Simulation summary

r²SCAN molecular dynamics gives the recoil ejection of HfCl from the surface of (-111) facet of monoclinic HfO2, bare before replacement of O by 2 Cl at 1.5 nm⁻² (kick along the outward normal to the group HfCl as a whole with ligands that it shared with its neighbours, which has 6 Hf-O, 1 Hf-Cl and 1 Cl-Hf bonds to the surface and whose Hf lies 2.49 Å below the highest atom, 1.31 nm² cell at 0 K) (remark: not checked against measurements) an estimated outward kinetic energy of the ejected HfCl2O2 after a recoil of 24.13 eV of 0.60 eV, an estimated outward kinetic energy of the ejected HfCl2O2 after a recoil of 25.92 eV of 2.84 eV and an estimated outward kinetic energy of the ejected HfCl2O2 after a recoil of 30.54 eV of 6.34 eV.

rev-vdW-DF2//r²SCAN+rVV10 gives GaMe3 adsorbed on bare β-Si3N4(10-10) (coverage 0.76 per nm², intact) (remark: not checked against measurements; partly dissociated, with a bond stretched by over 18%; at best metastable, as a reacted form is lower in r2SCAN+rVV10) an adsorbate binding energy E_b (more negative = stronger binding) of -1.41 eV.

DFT-r2SCAN predicts that N on O's site next to Si on Y's site in cubic Y2O3 (Ia-3) (in its lowest form at each charge) (remark: not checked against measurements) has a defect relaxation volume for q = 0 of -12.8 Å3, a minimum dE_f/dε over defect orientations for biaxial tensile strain in the (001) plane, charge state 0 of 80 meV/%, an upper bound over defect orientations of the formation energy change per unit tensile biaxial strain in the (001) plane, defect charge 0 of 139 meV/%, a rate of change of the formation energy with uniaxial-stress tensile strain along [110], q = 0, lowest value over orientations of 10 meV/% and a strain derivative of the defect formation energy for uniaxial stress along [110] (tensile strain positive), charge state 0, maximum over defect orientations of 63 meV/%.

HSE06 on r²SCAN geometries predicts that the S knock-on in molybdenum disulphide (MoS2) (2H polytype, bonded to 3 Mo, 150-atom cell at 0 K, at r2SCAN+rVV10's lattice, kicked along [-1 0.24 0.76 0.03], 38° from pointing at a bonded neighbour, on a line that passes 0.9 Å from the S atom 3.0 Å ahead, one trajectory after a recoil of 18.8 eV) (remark: not checked against measurements) has a highest potential energy of any trajectory frame, referenced to the ideal crystal of 15.50 eV.

optB88-vdW//rev-vdW-DF2 gives the loss of one O atom from adsorbed CHCCHCHO to the Pt(111) surface, leaving CHCHCCH* and O* (remark: not checked against measurements) a reaction energy for separately adsorbed reactants and products of 0.52 eV.

DFT-r2SCAN gives bismuth-doped diamond (Fd-3m, 0.781% of C sites substituted, 1.4×10²¹ cm⁻³) (periodic array of neutral dopants, at the undoped r2SCAN lattice, no spin-orbit coupling) (remark: not checked against measurements; its carriers are neither clearly free nor bound) a M_rms·V_cell for dopant scattering of electrons (q = 0.88 Å⁻¹, states 0.00 eV from E_c) of 18 eV Å³.

DFT-r2SCAN predicts that a complex of a B substitutional on Si and a C-on-Si antisite in zinc-blende silicon carbide (3C polytype, charge 0, Cs symmetry, local vibrational mode: the 4th highest of 6, mostly of atoms other than the defect's C and B, in a phonon gap) (remark: its lab check passed, but had no case like this) has a harmonic vibrational frequency shift on substituting ¹³C for the defect's ¹²C of -1.3 1/cm and a harmonic isotopic shift Δν relative to ¹²C on ¹³C labeling of a single site 1.68 Å from the C of the defect of -7.6 1/cm.

DFT-r2SCAN gives an O atom (bonded to 2 In and 1 Ga; to 2 In and 2 Ga without the defect; 2.66 Å from the defect) at an O vacancy (charge +2; the missing O was bonded to 2 In and 2 Ga; nearest metals Ga at 2.0 Å, Ga at 2.1 Å, In at 2.4 Å, In at 2.5 Å and Ga at 3.2 Å) in amorphous In-Ga oxide (In:Ga = 1:1) (remark: not checked against measurements; a learned potential made the glass; without the cell's charged background, about 0.2 eV higher per unit of positive charge; with the core hole its sign may differ) an O 1s XPS binding energy shift (initial-state approximation) referenced to the mean of all O sites in the defect-free film of -0.12 eV and an initial-state O 1s core-level shift (CLS) from the same atom's binding energy in the pristine structure of -0.15 eV.

transition-state theory on rev-vdW-DF2//r²SCAN+rVV10 predicts that the reaction Y-O-H* + ZrCl4 → Y-O-ZrCl3* + HCl (next cycle's ligand exchange; following O-H* + YCp3 → O-Y(C5H5)2* + CpH and then O-Y(C5H5)2* + H2O → O-Y(C5H5)(OH)* + CpH and then O-Y(C5H5)(OH)* + H2O → O-Y(OH)2* + CpH; the grafted Y is bonded to three O and one OH of the surface) on α-cristobalite SiO2(101) with a single-silanol density of 4.9 nm⁻² (1.63 nm² cell) (remark: r2SCAN+rVV10 missed its lab check on barriers; a surface group had already gained or lost an atom, unlike in the equation; the products lie above the transition state; the starting fragment isn't quite the equation's) has a log10 of the rate constant (s⁻¹) for reaction from the adsorbed state at 100 °C of -0.9, a log10 of the rate constant (s⁻¹) for reaction from the adsorbed state at 200 °C of 1.9, a log10 of the rate constant (s⁻¹) for reaction from the adsorbed state at 300 °C of 3.7 and a log10 of the rate constant (s⁻¹) for reaction from the adsorbed state at 400 °C of 5.0.

optB88-vdW//rev-vdW-DF2 gives the reaction ScCp2Cl* → ScCpCl* + (Cp)* on Al/Sc-terminated Al3Sc(111) precovered with 10.3 Sc per nm² (2.03 nm² cell) (remark: the same calculation in rev-vdW-DF2 missed its lab check on clean surfaces' barriers; the program warned about an electronic state; DFT didn't follow the whole path) an E_TS − E(gas-phase reactant) of -2.99 eV.

HSE06-D3(BJ)//r²SCAN+rVV10 predicts that the reaction SiH2Cl* → SiHCl* + H* (decomposition of an adsorbed fragment; the group's H moves to a surface Si atom that is two bonds from its site) at the two atoms of one dimer (Si-SiH2Cl and Si-Cl) on otherwise clean Si(001)-2×1, strained by +1.5% in its plane (2.44 nm² cell) (remark: not checked against measurements; a bare dimer is flat rather than buckled in some state; a ligand bridges two atoms, which the equation doesn't show; a state may be no true minimum; its electronic state is in doubt; on this stretched face a flat dimer may be lower; the reference surface relaxed to a lower form) has a reaction energy (ΔE_rxn) of 0.23 eV.

HSE06 on r²SCAN geometries gives an In atom (neighbours O at 2.11, 2.12, 2.13, 2.15 and 2.25 Å; nearest metal Zn at 2.99 Å; 2.02 Å from the defect) at an O vacancy with one H 2.4 Å away (charge 0; as H on metal; the missing O was bonded to 2 In and 2 Zn; the metals nearest to the vacant site are In at 1.8 Å, In at 2.0 Å, In at 2.5 Å, Zn at 2.5 Å and Zn at 2.8 Å) in amorphous In-Ga-Zn oxide (In:Ga:Zn = 5:1:6) (remark: not checked against measurements; a learned potential made the glass; it may ionize in a larger cell; this method's Ga and In couplings were 30 to 70% too small in two measured radicals; the isotropic part lacks core polarization; this form is never the stable one in HSE06) a ¹¹⁵In hyperfine tensor average (A_xx + A_yy + A_zz)/3 of 832 MHz, a principal value of A(¹¹⁵In) with the smallest magnitude of 789 MHz, a second-strongest principal hyperfine coupling to the indium-115 nucleus of 792 MHz and a ¹¹⁵In A-tensor principal value (largest by absolute value) of 915 MHz.